First-principles data

compound; space group; method; E_form [eV/atom]
AuSr2N; R3m; PET-OMat-S (machine-learned potential); -0.7